Simulation summary

Q: What does TASK give for V_O near the Al₂O₃/In₀.₅Ga₀.₅As(001) interface (As-terminated In₀.₅Ga₀.₅As) (interface 1 (upper In₀.₅Ga₀.₅As(001), As-terminated, against Al₂O₃) + 5.2 Å into a-Al₂O₃, site with 3 bonded Al) (remark: one site in one model; a metastable level in HSE06; the same calculation in HSE06 missed its lab check)?
A: The defect transition level (+1/0) above EV of In₀.₅Ga₀.₅As is 0.68 eV.